1. beta-GaInO3: r2SCAN+rVV10 static relative permittivity 9.9
2. BiSrO2I [Cmcm, No. 63]: HSE06 static relative permittivity 13.5
3. scheelite-type yttrium arsenate [I41/a, No. 88]: r²SCAN static relative permittivity 12.2
4. KBS2 (potassium metathioborate) [R-3c, No. 167]: r2SCAN+rVV10 static relative permittivity 5.9
5. MoO3 (molybdenum trioxide) [Pmc21, No. 26]: r2SCAN+rVV10 static relative permittivity 77.8 [experiment: MoO3 (Pnma): static permittivity 35 (298 K)]
6. BaPdS2 [Cmcm]: r²SCAN static relative permittivity 22.9
7. NbTi2O2N3 [Cmcm, No. 63]: PBEsol static relative permittivity 52.8
8. SnSiF6 [P1, No. 1]: PBEsol static relative permittivity 20.8
9. tetragonal davemaoite (calcium metasilicate): r²SCAN static relative permittivity 18.6 [experiment: CaSiO3 (wollastonite, P-1): static permittivity 6.17 (293 K)]
10. B-V2O5 [C2/c]: r²SCAN static relative permittivity 92.7 [experiment: V2O5 (Pmmn): static permittivity 13.84]
11. KLiN2O6 [P-4, No. 81]: r²SCAN static relative permittivity 6.4
12. Cu2As3P [P-1, No. 2]: r²SCAN static relative permittivity 18.3
13. LuCl3 (lutetium chloride) [Cmcm, No. 63]: r2SCAN+rVV10 static relative permittivity 8.7
14. AuRbF2 [R-3m, No. 166]: r²SCAN static relative permittivity 3.9
15. K2Be2TeS4 [C2/m]: r²SCAN static relative permittivity 15.8
16. PbBrCl3 [P21/c, No. 14]: r2SCAN+rVV10 static relative permittivity 23.6
17. FeBaNaH7 [C2221, No. 20]: r²SCAN static relative permittivity 8.9
18. Re2O13S2 [Pbcm, No. 57]: r2SCAN+rVV10 static relative permittivity 11.3
19. irarsite (IrAsS) [P213, No. 198]: r²SCAN static relative permittivity 16.9
20. Lu2BO3F3 [R32, No. 155]: r²SCAN static relative permittivity 9.7
21. Dion–Jacobson layered perovskite Ta3Ba2CsO10: r²SCAN static relative permittivity 28.2
22. Ca5MgP4 [P21/m]: r2SCAN+rVV10 static relative permittivity 16.0
23. PtSnSe [P213]: r²SCAN static relative permittivity 29.2
24. VO2F [Cc]: r²SCAN static relative permittivity 11.7